Simulation summary

Q: What does GLLB-SC give for MoS₄Sr (space group I4₁/amd, #141)?
A: The hole effective mass (harmonic mean over directions) is 2.361 m_e.